CsRb2BiF6 (R3), +0.5% biaxial strain in the (0001) plane | r²SCAN | elastic strain energy 0.174 meV per atom | mean biaxial stress (tension positive) 0.243 GPa
10H-SZn (No. 186), +1.5% biaxial strain in the (11-20) plane | r²SCAN | elastic strain energy 3.858 meV per atom | mean biaxial stress (tension positive) 2.104 GPa